1. β-Si₃N₄(0001) surface terminated with 6.0 NH₂ and 6.0 NH per nm², band of the rock of CH2 bonded to C and N (mixed with the rock of CH3 bonded to C; the lower in wavenumber of 2 such; one mode per cell) at the reacting site after the step N-Hf(NH2)(NEtMe)2* + NH3 → N-Hf(NH2)2(NEtMe)* + HNEtMe (earlier: Hf(NEtMe)4 binds at N-H and loses NEtMe as HNEtMe, then NH3 replaces the grafted group's NEtMe with NH2, releasing HNEtMe), cell area 1.5 nm²: r2SCAN+rVV10 (remark: the product may have lower forms) weight of the assigned motion in the band 41 %
2. decomposition of adsorbed NH₂NH to adsorbed NH₂ and adsorbed NH on the Pt(111) surface: rev-vdW-DF2 (remark: this method missed its lab check) forward barrier Ea,fwd, referenced to the adsorbed reactant 0.95 eV
3. tantalum arsenide (#109), substrate-free layer, 0.59 nm thick, parallel to the (001) plane, non-symmetric slab, 4 layers of atoms, tantalum-terminated upper face decorated with ordered fluorine adatoms at an areal density of 8.4 nm⁻²: r2SCAN Fermi-level DOS normalized per conductor atom 0.502 states/(eV atom)
4. w-aluminum nitride, Zn_Al-Si_Al pair, charge +1, spin 1/2, about C1 symmetry, nucleus: Al with 4 N at 1.87 to 1.90 Å, 1.9 Å from the atom with the most spin: DD-PBE0 on HSE06 geometries e²qQ/h of ²⁷Al 4.83 MHz, N↑ − N↓ in the atom's Voronoi cell -0.003 electrons
5. transition state for the gas-phase protolysis reaction Ru(OH)₂Cl₂ + H₂O → Ru(OH)₃Cl + HCl, S = 0 pathway: ωB97X-D3(BJ) forming H–Cl bond length 1.55 Å, H–Cl Mayer bond order (forming bond) 0.54
6. monoclinic zirconia, Fᵢ-Nb_Zr pair, charge -2, spin 1, about C1 symmetry, nucleus: Zr with 7 O at 2.08 to 2.25 Å, 3.51 Å from the atom with the most spin: r2SCAN on HSE06 geometries (remark: not checked against measurements) ⁹¹Zr quadrupole coupling constant CQ -17.4 MHz
7. CH₃CH₂O/Ru(0001) precovered with dmpd at a density of 1.3 nm⁻², 1.59 nm² cell, dmpd: 2,4-dimethylpentadienyl: optB88-vdW//rev-vdW-DF2 (remark: the same calculation in rev-vdW-DF2 missed its lab check on clean surfaces) formation energy referenced to gas-phase CH₄, H₂O and H₂ 0.77 eV
8. wurtzite GaN (P63mc), As on N's site next to Mg on Ga's site, in its lowest form at each charge: HSE06 (remark: not checked against measurements) Ω_rel at q = 0 18.5 Å3, strain derivative of the formation energy in charge state 0 under tensile biaxial strain in the (001) plane -476 meV/%, dE_f/dε (uniaxial stress ∥ [100], tensile ε > 0, q = 0) -162 meV/%
9. CH₃CH₂I* → CH₂CH₂I* + H* on Mo(110) precovered with 1.7 C₆H₆/nm², surface cell area 1.75 nm²: r2SCAN+rVV10//rev-vdW-DF2 (remark: the same calculation in rev-vdW-DF2 missed its lab check on clean surfaces' barriers; any barrier to entering the layer is left out; the saddle is mainly another motion than the bond's breaking; a reactant or product has no intact minimum; further bonds break past the saddle; the top lies below the separated reactants or products) transition-state energy relative to the gas-phase reactant -1.43 eV
10. reaction TaCl* → Ta* + Cl* on Si-terminated TaSi₂(101̄2) precovered with 5.2 Cl per nm², surface cell area 1.53 nm²: harmonic transition-state theory on r2SCAN+rVV10//rev-vdW-DF2 (remark: the same calculation in rev-vdW-DF2 missed its lab check on clean surfaces' barriers; the layer rearranges into a higher form than its reference, and a lower one may exist; the barrier may be too high, as the path starts above the reactants' lowest state; the saddle has no imaginary mode on a rigid slab; the surface itself rearranges; the barrier may be too low, as DFT didn't follow the whole path) log10(k1/s⁻¹), forward step, T = 200 °C -27.9, log10(k1/s⁻¹), forward step, T = 300 °C -21.0, log10(k1/s⁻¹), forward step, T = 400 °C -16.0
11. neutral aqueous hydrolysis of Zn(OH)(H₂O)₂–SH (a cluster mimicking ZnS) at the Zn–S bond, 3 extra explicit H2O, pure water, hydrolysis reaction: PBE0-D3(BJ)/SMD//B3LYP-D4 (remark: this method missed its lab check; the change with temperature is unreliable; the metal has fewer neighbors than in many solids, so may react far more easily than its film; the metal may hold too few waters; ωB97M-V's barriers on metals are below measured ones) per-bond log10 TST rate (rate in s⁻¹) in water alone at T = 80 °C 2.8, per-bond log10 TST rate (rate in s⁻¹) in water alone at T = 160 °C 4.1
12. cadmium sulfide (#186), wurtzite, (0001)[11̄00] shear, all other stress components relaxed: r2SCAN volumetric strain at a shear strain of 21% -2.3 %, volumetric strain at a shear strain of 24.5% -3.3 %, volumetric strain at a shear strain of 28% -4.4 %, volumetric strain at a shear strain of 31.5% -5.7 %, volumetric strain at a shear strain of 35% -6.9 %